Crystal & Space group & System & Method & Result \\
\hline
intermetallic RuIr$_{5}$(100) & #65 & film 5.7 angstroms in thickness & r2SCAN & DOS near E$_{F}$ (about ±0.2 eV) 1.123 states/eV per atom \\
Ga1 In6 Se1 Te6 & #8 & - & PBEsol & a-axis length 7.418 Å; unit-cell parameter b 4.283 Å; lattice constant c 24.73 Å \\
C4 Cd1 Hg1 N4 S4 & #82 & P$_{\mathrm{S}}$ defect, P doping level: 12.5% & r2SCAN & cell spin magnetic moment 1 μB; largest on-site spin moment 0.229 μB \\
intermetallic NbPd$_{4}$(100) & #87 & film 15.6 angstroms in thickness & r2SCAN+rVV10 & DOS near E$_{F}$ (about ±0.2 eV) 0.629 states/eV per atom \\
Sc$_{3}$GaO (scandium gallium oxide) & #194 & (10$\bar{1}$0) face, film 10.5 angstroms in thickness & PBEsol & γ$_{surf}$ 1.39 J/m^2 \\
intermetallic CaRhZn & #12 & neutral v$_{\mathrm{Ca}}$ defect, periodic cell with 36 atoms & HSE06 & DOS near E$_{F}$ (about ±0.4 eV) 0.373 states/eV per atom \\
Ta2Nb3VGe4 & Amm2 & - & r2SCAN & mass density 10.07 g/cc; avg. NN distance r$_{NN}$ 2.580 Å; a-axis length 3.493 Å; unit-cell parameter b 9.695 Å; lattice constant c 9.562 Å; Nb–neighbour distance averaged over the 6 closest atoms 2.687 Å \\
Y5Sn3 & P63/mcm & Zn substituting for Sn, 1 in 12 & r2SCAN & a-axis length 8.924 Å; lattice constant c 6.616 Å; ⟨d$_{NN}$⟩ (dopant site, 11-fold coordination) 3.313 Å; relative change in volume per atom -0.414 % \\